First-principles data

Crystal	Case	Theory	Remark	s-like net spin within the atom's PAW radius [electrons]	l = 1 projected spin population in the atom's PAW augmentation sphere [electrons]	d spin density integrated over the atom's PAW sphere [electrons]
amorphous InGaZnO4	Zn atom (neighbours O at 1.97, 2.01, 2.16 and 2.18 Å; nearest metal Ga at 2.68 Å; 1.9 Å from the defect) at an O vacancy holding one H (charge 0; as H on metal; the missing O was bonded to 1 In, 1 Ga and 1 Zn; nearest metals Ga at 1.9 Å, Zn at 1.9 Å, In at 2.5 Å, Ga at 2.6 Å and In at 2.9 Å)	LAK on r2SCAN geometries	a learned potential made the glass; it may ionize in a larger cell; this form is never the stable one in HSE06	0.027	0.035	0.015